Computed values

Q: What does HISS give for ordered In$_{0.875}$Al$_{0.125}$As$_{0.625}$Sb$_{0.375}$ (Pm, #6)?
A: The calculated largest gap near E$_{F}$ is 0.514 eV and the calculated HOMO-LUMO gap is 0.514 eV.

Task: estimate the r2SCAN+SOC result for the (001) surface of Ta$_{2}$NbMo$_{8}$ (C2/m, #12) (film thickness 20.5 Å) (remark: doubtful: it includes the strain energy of another functional's geometry).
Answer: E$_{surf}$ 3.5 J m⁻²